Compound & Symmetry & Case & Method & Bader charge of Bi (in the lowest state) [e] & Magnetic moment of Bi (in the lowest state) [μB] & Relaxation volume (in the lowest state) [Å³] & Shortest Bi-Al distance (in the lowest state) [Å] & Shortest Bi-Mo distance (in the lowest state) [Å] \\
\hline
Mo3Al & Pm-3n & Bi migration by the vacancy mechanism, on Mo's site, paired with a vacancy of Mo & r2SCAN meta-GGA & -0.44 & 0 & 3.9 & 2.77 & 2.92 \\